compound & space group & system & theory & result \\
\hline
Si$_{2}$Se & #13 & - & r2SCAN+rVV10 & magnetic moment 0.0 μB/atom \\
Y$_{2}$Ni$_{2}$Bi & #65 & - & DFT (r2SCAN) & volume 21 Å³/atom \\
Ruddlesden–Popper Sr$_{3}$Ti$_{2}$O$_{7}$ & #139 & carriers: electrons & hybrid DFT (HSE06) & electron mass in HSE06, in the lightest direction 0.42 mₑ; assured density-of-states mass of the electrons in HSE06 1.41 mₑ; complexity factor of the electrons in HSE06 3.4; assured complexity factor of the electrons in HSE06 3.4; least vertical distance from the electrons' band to the next, near its edge, in HSE06 0.07 eV; least vertical distance from the electrons' band to the next, near its edge, in HSE06, up to 5 eV 0.07 eV \\
Mg6MnO8 & Fm-3m & (100) surface & the study of adsorption in HSE06 (starting from r2SCAN's structures) & adsorption energy of OH by HSE06 -0.57 eV \\
Hf$_{2}$N(211) surface & #136 & - & DFT (r2SCAN) & work function 3.4 eV \\
Ca2SbH & P4/nmm & - & r2SCAN+rVV10 & shear modulus 35 GPa; Young's modulus 84 GPa \\
OsIn3 & P42/mnm & - & r2SCAN+rVV10 & shear modulus 61 GPa; Young's modulus 154 GPa \\
Ga4GeSb2Se & I-4 & - & r2SCAN+rVV10 & calculated band gap 0.5 eV \\
Sr$_{2}$Zn$_{3}$As$_{2}$O$_{2}$(103) surface & #139 & - & DFT (r2SCAN) & surface energy 0.7 J/m2 \\
Ba$_{3}$Ge$_{5}$ & #63 & - & DFT (LDA) & magnetic moment 0.0 μB/atom \\
Sr$_{3}$Au$_{4}$Al$_{4}$(100) surface & #71 & - & DFT (r2SCAN) & surface energy 0.8 J/m2 \\
TiAu$_{2}$ & #139 & - & DFT (r2SCAN) & energy of the cheapest swap of two unlike atoms 2.23 eV \\